Computed values

Compound	Case	Functional	Remark	Result
5-layer stack of WS2 in AbA CaC BcB CbC BcB stacking	site letters run upward through the stack, cations lowercase and anions uppercase	rev-vdW-DF2 with spin-orbit coupling	not checked against measurements	conduction-band minimum (CBM) located 0.53 of the way from Γ to K, measured from the upper-surface vacuum level -4.356 eV; CBM weight on layer 1 from the bottom 5 %; CBM weight on layer 2 from the bottom 21 %; CBM weight on layer 3 from the bottom 45 %; CBM weight on layer 4 from the bottom 18 %; CBM weight on layer 5 from the bottom 12 %
5-layer stack of BN in Ab Ca Bc Cb Bc stacking	site letters run upward through the stack, cations lowercase and anions uppercase	HSE06 on r2SCAN+rVV10 geometries	not checked against measurements	E_CBM(M) − E_vac (top side) -1.087 eV; CBM weight on layer 1 from the bottom 27 %; CBM weight on layer 2 from the bottom 33 %; CBM weight on layer 3 from the bottom 26 %; CBM weight on layer 4 from the bottom 12 %; CBM weight on layer 5 from the bottom 2 %
a 5-layer stack of MoS2 in AbA BcB CaC AbA BcB stacking	sites lettered from the bottom, anions in capitals	r2SCAN+rVV10	not checked against measurements	conduction band edge at K with respect to the vacuum level above the slab -4.606 eV; CBM weight on layer 1 from the bottom 100 %; CBM weight on layer 2 from the bottom 0.00 %; CBM weight on layer 3 from the bottom 0.00 %; CBM weight on layer 4 from the bottom 0.00 %; CBM weight on layer 5 from the bottom 0.00 %
a 5-layer stack of WSe2 in AbA BaB AbA BaB AbA stacking	sites lettered from the bottom, anions in capitals	HSE06 on r2SCAN+rVV10 geometries	not checked against measurements	conduction-band minimum (CBM) located 0.53 of the way from Γ to K, measured from the upper-surface vacuum level -3.638 eV; CBM weight on layer 1 from the bottom 9 %; CBM weight on layer 2 from the bottom 25 %; CBM weight on layer 3 from the bottom 33 %; CBM weight on layer 4 from the bottom 25 %; CBM weight on layer 5 from the bottom 9 %